First-principles data

Task: estimate the r²SCAN+rVV10 result for a Cl atom (bonded to Si, and to Ti of the surface; one of 2 alike) of intact adsorbed SiCl2 on bare TiN(100) (coverage 0.86 per nm²).
Answer: r(Cl-Si) 2.17 Å, Cl–Ti bond length to the surface 2.78 Å and height relative to the topmost heavy atom of the surface before adsorption 2.6 Å